SiC (P6_3mc), (0001) cleavage through a layer of interstitial H, 4H polytype, 24.4 H per nm² or 2 per primitive cell of the plane, neutral cell, cut between atomic planes 1.89 Å apart, with Si outermost on one side and C on the other by DFT-r2SCAN (remark: the guests by themselves already part the crystal) => decohesion energy without relaxation at a separation of 2.2 Å beyond the equilibrium interplanar spacing 0.040 J/m2
Ru (P6_3/mmc), (0001) cleavage through a layer of interstitial N, 3.95 N per nm² or 1 per 4 primitive cells of the plane, neutral cell, cut between atomic planes 2.13 Å apart by DFT-r2SCAN => decohesion energy without relaxation at a separation of 0.25 Å beyond the equilibrium interplanar spacing 0.447 J/m2, decohesion energy without relaxation at a separation of 0.45 Å beyond the equilibrium interplanar spacing 1.132 J/m2, decohesion energy without relaxation at a separation of 0.49 Å beyond the equilibrium interplanar spacing 1.278 J/m2, decohesion energy without relaxation at a separation of 0.65 Å beyond the equilibrium interplanar spacing 1.853 J/m2, decohesion energy without relaxation at a separation of 0.9 Å beyond the equilibrium interplanar spacing 2.656 J/m2, decohesion energy without relaxation at a separation of 1.4 Å beyond the equilibrium interplanar spacing 3.743 J/m2
Al (Fm-3m), cleavage through a sheet of Sc on Al sites in the (111) plane, 3.63 Sc per nm² or 1 per 4 primitive cells of the plane, neutral cell, cut between atomic planes 2.30 Å apart by DFT-r2SCAN => decohesion energy without relaxation at a separation of 0.25 Å beyond the equilibrium interplanar spacing 0.148 J/m2, decohesion energy without relaxation at a separation of 0.45 Å beyond the equilibrium interplanar spacing 0.394 J/m2, decohesion energy without relaxation at a separation of 0.51 Å beyond the equilibrium interplanar spacing 0.475 J/m2, decohesion energy without relaxation at a separation of 0.65 Å beyond the equilibrium interplanar spacing 0.660 J/m2, decohesion energy without relaxation at a separation of 0.9 Å beyond the equilibrium interplanar spacing 0.957 J/m2, decohesion energy without relaxation at a separation of 1.4 Å beyond the equilibrium interplanar spacing 1.389 J/m2
Si3N4 (P6_3/m), (10-10) cleavage through a layer of interstitial H, β-Si3N4-type structure, 4.53 H per nm² or 1 per primitive cell of the plane, neutral cell, cut between atomic planes 1.24 Å apart, with Si outermost on both sides by DFT-r2SCAN => decohesion energy without relaxation at a separation of 2.2 Å beyond the equilibrium interplanar spacing 5.234 J/m2, unrelaxed cleavage energy at full separation 5.401 J/m2
Co (P6_3/mmc), (0001) cleavage through a layer of interstitial H, 38.25 H per nm² or 2 per primitive cell of the plane, neutral cell, cut between atomic planes 1.98 Å apart by DFT-PBEsol => decohesion energy without relaxation at a separation of 0.25 Å beyond the equilibrium interplanar spacing 0.431 J/m2, decohesion energy without relaxation at a separation of 0.45 Å beyond the equilibrium interplanar spacing 1.070 J/m2, decohesion energy without relaxation at a separation of 0.65 Å beyond the equilibrium interplanar spacing 1.725 J/m2, decohesion energy without relaxation at a separation of 0.9 Å beyond the equilibrium interplanar spacing 2.426 J/m2, decohesion energy without relaxation at a separation of 1.4 Å beyond the equilibrium interplanar spacing 3.270 J/m2, decohesion energy without relaxation at a separation of 2.2 Å beyond the equilibrium interplanar spacing 3.668 J/m2
Si (Fd-3m), (111) cleavage through a layer of interstitial Cu, 1.95 Cu per nm² or 1 per 4 primitive cells of the plane, neutral cell, cut between atomic planes 2.36 Å apart by DFT-r2SCAN => decohesion energy without relaxation at a separation of 2.2 Å beyond the equilibrium interplanar spacing 2.769 J/m2, unrelaxed cleavage energy at full separation 2.914 J/m2
AlN (P6_3mc), cleavage along a (10-10) plane doped with In at Al sites, wurtzite structure, 1.62 In per nm² or 1 per 4 primitive cells of the plane, neutral cell, cut between atomic planes 1.79 Å apart, with Al and N outermost on both sides by DFT-r2SCAN => unrelaxed cleavage energy at full separation 5.763 J/m2
WC (P-6m2), brittle cleavage parallel to the (0001) crystallographic plane, WC-type structure, cut between atomic planes 1.42 Å apart, with C outermost on one side and W on the other by DFT-r2SCAN => decohesion energy without relaxation at a separation of 0.15 Å beyond the equilibrium interplanar spacing 0.428 J/m2, decohesion energy without relaxation at a separation of 0.3 Å beyond the equilibrium interplanar spacing 1.468 J/m2, decohesion energy without relaxation at a separation of 0.45 Å beyond the equilibrium interplanar spacing 2.829 J/m2, decohesion energy without relaxation at a separation of 0.55 Å beyond the equilibrium interplanar spacing 3.809 J/m2, decohesion energy without relaxation at a separation of 0.6 Å beyond the equilibrium interplanar spacing 4.302 J/m2, decohesion energy without relaxation at a separation of 0.8 Å beyond the equilibrium interplanar spacing 6.179 J/m2
NbC (Fm-3m), brittle cleavage parallel to the (110) crystallographic plane, cut between atomic planes 1.58 Å apart, with Nb and C outermost on both sides by DFT-r2SCAN (remark: r2SCAN probably overstates the clean faces' magnetism) => decohesion energy without relaxation at a separation of 0.15 Å beyond the equilibrium interplanar spacing 0.206 J/m2, decohesion energy without relaxation at a separation of 0.3 Å beyond the equilibrium interplanar spacing 0.711 J/m2, decohesion energy without relaxation at a separation of 0.45 Å beyond the equilibrium interplanar spacing 1.376 J/m2, decohesion energy without relaxation at a separation of 0.6 Å beyond the equilibrium interplanar spacing 2.096 J/m2, decohesion energy without relaxation at a separation of 0.8 Å beyond the equilibrium interplanar spacing 3.034 J/m2, decohesion energy without relaxation at a separation of 1.05 Å beyond the equilibrium interplanar spacing 4.067 J/m2
Pt (Fm-3m), (111) cleavage through a layer of interstitial H, 3.72 H per nm² or 1 per 4 primitive cells of the plane, neutral cell, cut between atomic planes 2.27 Å apart by DFT-r2SCAN (remark: a lower, probably false magnetic state was set aside) => unrelaxed cleavage energy at full separation 2.807 J/m2